Hg1 S1 Te3 Zn3 (Cm) was studied in HSE06, where its energy of mixing from HgZn3S4 and HgZn3Te4 in the Cm structure equals 40.70 meV/atom.